Calculated properties

[GGA-PBEsol] Fe2CoPd (P4/mmm): density of electronic states g(E) within roughly 0.2 eV on either side of the Fermi level = 0.714 states/eV per atom, average vF = 3.348 10⁵ m/s, spin polarization around the Fermi energy = -58.77 %, max. atomic spin moment ms = 2.831 μB
[GGA-PBE] Rb2Sn2O5 (P4/mmm), ε_[100] = -2.4%, uniaxial: density of electronic states g(E) within roughly 0.2 eV on either side of the Fermi level = 0.092 states/eV per atom, elastic strain energy = 1.449 meV atom⁻¹, uniaxial stress (+ tensile, − compressive) = -1.142 GPa
[r²SCAN] rhodium silicide (RhSi) (P2_1/c), (100) plane strained biaxially by -1.5% (remark: doubtful): density of electronic states g(E) within roughly 0.2 eV on either side of the Fermi level = 0.064 states/eV per atom
[r²SCAN] PtAu (P-6m2), -0.5% uniaxial strain along [0001]: density of electronic states g(E) within roughly 0.2 eV on either side of the Fermi level = 0.473 states/eV per atom, average vF = 7.819 10⁵ m/s, elastic strain energy = 0.141 meV atom⁻¹, uniaxial stress (+ tensile, − compressive) = -0.886 GPa
[LDA] MgFeO3 (R-3), -1% uniaxial strain along [0001]: density of electronic states g(E) within roughly 0.2 eV on either side of the Fermi level = 0.547 states/eV per atom, spin polarization around the Fermi energy = -99.99 %, max. atomic spin moment ms = 1.656 μB
[PBE+U] La2TiRuO6 (P4/mmm): density of electronic states g(E) within roughly 0.2 eV on either side of the Fermi level = 0.257 states/eV per atom
[r2SCAN+rVV10] WTiSe2Te2 (P-6m2): density of electronic states g(E) within roughly 0.2 eV on either side of the Fermi level = 0.484 states/eV per atom
[rev-vdW-DF2] AuCu3Sn4 (C2/m), (001) plane strained biaxially by +1.6%: density of electronic states g(E) within roughly 0.2 eV on either side of the Fermi level = 0.327 states/eV per atom